Computed values

Calculations on ordered Ba0.25Ca0.75Si2 (R32) with HSE06 yield a transverse speed of sound in a polycrystal of 3.172 km/s and an elastic Debye temperature of 374.1 K.
Calculations on InTiZnGa (Pmmm) with HSE06 yield a transverse speed of sound in a polycrystal of 2.880 km/s and an elastic Debye temperature of 371.4 K.
Calculations on Na4AgI5 (Immm) with GGA-PBEsol yield a transverse speed of sound in a polycrystal of 1.465 km/s and an elastic Debye temperature of 154.5 K.
With GGA-PBEsol, we obtain for Ag2ZnGeS4 (Pc) a transverse speed of sound in a polycrystal of 2.115 km/s and an elastic Debye temperature of 257.4 K.
With SevenNet-0 (machine-learned potential), we obtain for ordered KAuSe0.5S1.5 (Amm2) a transverse speed of sound in a polycrystal of 1.156 km/s and an elastic Debye temperature of 129.0 K.
Calculations on AgRhCo4Al6 (I4/mmm) with PET-OMat-S (machine-learned potential) yield a transverse speed of sound in a polycrystal of 3.323 km/s and an elastic Debye temperature of 473.8 K.
With GGA-PBEsol, we obtain for ordered BaTe0.6S0.2Se0.2 (Cm) a transverse speed of sound in a polycrystal of 1.973 km/s and an elastic Debye temperature of 193.8 K.
Calculations on Mg2Zn3Se3TeS (Cm) with MACE-MPA-0+D3(BJ) (machine-learned potential) yield a transverse speed of sound in a polycrystal of 2.129 km/s and an elastic Debye temperature of 245.5 K.